Formula  Symmetry  Method  Remark  Energy of formation [eV per atom]
monoclinic Au7Ag3  C2/m  vdW-DF  doubtful: it includes the strain energy of another functional's geometry  0.02
Hf2Ge  I4/mcm  optPBE-vdW  doubtful: it includes the strain energy of another functional's geometry  -0.62
AgCu2Al  Pmmn  r2SCAN+SOC  -  -0.08
monoclinic TiTa2W8  C2/m  vdW-DF3-opt1  doubtful: it includes the strain energy of another functional's geometry  -0.09